We ran rev-vdW-DF2 on H elimination from adsorbed SiH₂Cl₂ to adsorbed SiHCl₂ on Si-terminated PtSi(011) (lattice axes b < a < c) carrying 15.8 preadsorbed Si/nm² (1.58 nm² of surface per periodic cell) (remark: not checked against measurements; the surface itself rearranges; the layer rearranges into a higher form than its reference, and a lower one may exist; the layer rearranges into a lower form than its reference; an adsorbed state may be short-lived; the search may have missed a lower arrangement of the layer) and found that its Δ_rE for separately adsorbed species is -1.11 eV.

When SiH* → H* + Si* on Rh(100) is calculated with r2SCAN+rVV10//rev-vdW-DF2 (remark: not checked against measurements), the Δ_rE for separately adsorbed species is -0.27 eV.

When HCOOH(a) → HCO(a) + OH(a) on Mo(110) precovered with 1.8 × 10¹⁴ CH₂CHCHCH₂/cm² (1.12 nm² of surface per periodic cell) is calculated with RPBE//rev-vdW-DF2 (remark: not checked against measurements; the layer has a lower arrangement that the search missed), the Δ_rE for separately adsorbed species is -1.36 eV.

When the etch step (*Ge)SiH2(OH) → *GeH + SiH(OH)(g) (SiH(OH) leaving) on hydrogen-terminated germanium (111) with one Ge-H bond per top-layer atom (computational cell spanning 1.25 nm² in the surface plane) is calculated with HSE06-D3(BJ)//r2SCAN+rVV10 with a ωB97M-V cluster correction (remark: r2SCAN+rVV10 missed its lab check on desorption), the reaction energy to separated products is 2.32 eV.

When the Cl-transfer step from adsorbed NiCl₂ to the Ni(111) surface, NiCl₂* → NiCl* + Cl* is calculated with r2SCAN+rVV10//rev-vdW-DF2 (remark: this method puts whole depositions too far uphill), the Δ_rE for separately adsorbed species is 0.07 eV.

When the reaction Al(CH3CH(CH2)CH3)2(Cp)* → Al(CH3CH(CH2)CH3)(Cp)* + CH3CH(CH2)CH3* on Al/Cu-terminated η2-CuAl(001) (axes b < c < a) is calculated with rev-vdW-DF2 (remark: this method puts whole depositions too far uphill; an adsorbate's ring lies on the surface, and has nearly left its metal), the Δ_rE for separately adsorbed species is -0.15 eV.

We ran PBE0-D3(BJ) on r2SCAN+rVV10 geometries on the reaction Si-O + HCl → Si-Cl + H-O of one molecule with one Si-O bond in densified vitreous SiO₂ (one bond chosen as representative, 1.62 Å long, coordination 4 O at the attacked Si and 2 Si at the leaving O, angle at that O 139°) (remark: the same calculation in r2SCAN+rVV10 missed its lab check on reaction energies; the glass is a bond-switching model; the attacked bond doesn't fully break) and found that its ΔE_r with respect to the isolated gas molecule and the empty glass host (exothermic if < 0) is 1.90 eV.

We ran RPBE//rev-vdW-DF2 on the H-transfer step from adsorbed CH₂CHCHCH₂ to the Ir(100) surface, CH₂CHCHCH₂* → CH₂CHCHCH* + H* (remark: not checked against measurements) and found that its Δ_rE for separately adsorbed species is -0.17 eV.

We ran r2SCAN+rVV10//rev-vdW-DF2 on the dissociation step *CHC(O)O → *CO₂ + *CH on the (111) facet of Pt (remark: not checked against measurements) and found that its Δ_rE for separately adsorbed species is -1.09 eV.

We ran optB88-vdW//rev-vdW-DF2 on the reaction CO* → C* + O* on Ni/Si-terminated NiSi(111) precovered with 8.6 CO per nm² (1.16 nm² cell) (remark: not checked against measurements; the layer rearranges into a higher form than its reference, and a lower one may exist; the surface itself rearranges) and found that its Δ_rE for separately adsorbed species is -1.28 eV.

When the etch step (*N)2SiF2 + H2O(g) → (*N)SiF2(OH) + *NH (H2O breaking the Si-N back bond; once the site has reacted with 1 HF; the site also has a dative bond to *NH2) on F/NH-terminated β-Si₃N₄(0001) (6.0 F/nm², 6.0 NH/nm²) (computational cell spanning 1.50 nm² in the surface plane) is calculated with HSE06-D3(BJ)//r2SCAN+rVV10 with a CCSD(T) cluster correction (remark: not checked against measurements; other bonds change too), the reaction energy from separated reactants to product is -1.10 eV.

We ran optB88-vdW//rev-vdW-DF2 on SiH₃CH₃* → CH₃* + SiH₃* on Cp-precovered (1.9 nm⁻²) Co/Si-terminated CoSi(100) (1.56 nm² of surface per periodic cell) (remark: not checked against measurements; it may split as it lands) and found that its Δ_rE for separately adsorbed species is 0.03 eV.

We ran r2SCAN on r2SCAN+rVV10 geometries on the reaction Si-N + HBr → Si-Br + H-N of one molecule with one Si-N bond in a-SiOCN (11 at.% H, Si₄₀O₄₀N₁₈C₁₀H₁₄ supercell) (Si–N scission at a site chosen as representative, 1.78 Å bond, target Si bound to 1 O, 2 N and 1 C, leaving-group N shared by 3 Si with its other bonds at 109° and 126° to the cleaved one) (remark: the same calculation in r2SCAN+rVV10 missed its lab check on reaction energies; the glass is a bond-switching model; the attacked bond doesn't fully break) and found that its ΔE_r with respect to the isolated gas molecule and the empty glass host (exothermic if < 0) is 1.04 eV.

We ran r2SCAN+rVV10 on the etch step (*Si)SiI3 + HI(g) → *SiH + SiI4(g) (HI breaking the last Si-Si back bond; once the site has reacted with 2 HI) on hydrogen-terminated silicon (111) with one Si-H bond per top-layer atom (computational cell spanning 1.15 nm² in the surface plane) (remark: not checked against measurements; may include the relief of strain in an etched pit; other bonds change too) and found that its reaction energy before product desorption (relative to isolated reactants) is -1.02 eV.

We ran r2SCAN+rVV10//rev-vdW-DF2 on the dissociation of adsorbed O₂ into 2 O adatoms on Si-terminated tetragonal WSi₂(112) at an initial O coverage of 12.9 nm⁻² (1.24 nm² of surface per periodic cell) (remark: not checked against measurements; the surface itself rearranges; the layer rearranges into a higher form than its reference, and a lower one may exist; it may split as it lands; may include a further rebuilding of the surface) and found that its Δ_rE for separately adsorbed species is -4.46 eV.

We ran rev-vdW-DF2 on the decomposition of adsorbed Al(N(CH₃)₂)3F to adsorbed Al(N(CH₃)₂)3 and adsorbed F on RuAl(110) terminated by both Al and Ru (remark: this method puts whole depositions too far uphill) and found that its Δ_rE for separately adsorbed species is 0.37 eV.

When the transformation of surface-bound Hf(NH₃)F₂ into surface-bound Hf(NH₂)(HF)F on the hafnium/nitrogen-terminated (100) face of HfN is calculated with r2SCAN+rVV10//rev-vdW-DF2 (remark: this method puts whole depositions too far uphill), the Δ_rE for separately adsorbed species is 1.47 eV.

When the reaction Al(CH3CH(CH2)CH3)3Cl* + Co(tmeda)Cl* → Co(CH3CH(CH2)CH3)(tmeda)Cl* + Al(CH3CH(CH2)CH3)2Cl* on Al/Co-terminated CoAl(110) (tmeda: tetramethylethylenediamine) is calculated with optB88-vdW//rev-vdW-DF2 (remark: this method puts whole depositions too far uphill; a bond is so stretched that an adsorbate may be little more than its pieces), the Δ_rE for separately adsorbed species is -0.22 eV.

When splitting of SiH₂SiH* into SiH₂* + SiH* on the mixed cobalt/silicon-terminated CoSi₂(110) surface is calculated with rev-vdW-DF2 (remark: not checked against measurements), the Δ_rE for separately adsorbed species is 0.08 eV.

We ran RPBE//rev-vdW-DF2 on AlH₃Cl* + ZrCl₃* → ZrHCl₃* + AlH₂Cl* over Al-terminated ZrAl₃(110) in the D0_23 structure (remark: this method puts whole depositions too far uphill) and found that its Δ_rE for separately adsorbed species is -0.88 eV.

When the reaction CH2OH* → HCHO* + H* on Si/Ti-terminated Ti5Si3(0001) is calculated with optB88-vdW//rev-vdW-DF2 (remark: not checked against measurements; the program warned about an electronic state), the Δ_rE for separately adsorbed species is -1.91 eV.

When SiH₂I₂* → SiH₂I* + I* on the Ni-terminated (100) surface of δ-Ni₂Si (b < a < c setting) with 5.7 CO/nm² preadsorbed (1.05 nm² of surface per periodic cell) is calculated with RPBE//rev-vdW-DF2 (remark: not checked against measurements; the layer rearranges into a higher form than its reference, and a lower one may exist; it may split as it lands), the Δ_rE for separately adsorbed species is -0.61 eV.

We ran rev-vdW-DF2 on the reaction Al(EtCp)I* → AlI* + (EtCp)* on Al-terminated NiAl(100) (remark: this method puts whole depositions too far uphill; an adsorbate's ring lies on the surface, and has nearly left its metal) and found that its Δ_rE for separately adsorbed species is -0.92 eV.

When the reaction Si-O + CH3OH → Si-OCH3 + H-O of one molecule with one Si-O bond in OSG (SiCOH) with one methyl group per three Si atoms (modeled as Si₃₀C₁₀O₅₅H₃₀) (one bond chosen as representative, 1.62 Å long, coordination 4 O at the attacked Si and 2 Si at the leaving O, angle at that O 136°) is calculated with r2SCAN+rVV10 (remark: this method missed its lab check on reaction energies; the glass is a bond-switching model), the ΔE_r with respect to the isolated gas molecule and the empty glass host (exothermic if < 0) is 0.69 eV.